Crystal, Case, Functional, Mean BEC of Nd [e], Mean BEC of Zr [e], Mean BEC of O [e]
monoclinic P21/c ZrO2 with 6.25% cation-site Nd doping and 1.56% of O sites vacant for charge compensation, "clamped to the polar phase's (001) plane at -2% biaxial strain, in its own lowest orientation, one quasi-random Zr30Nd2O63 cell", r²SCAN+rVV10, 4.20, 5.29, -2.65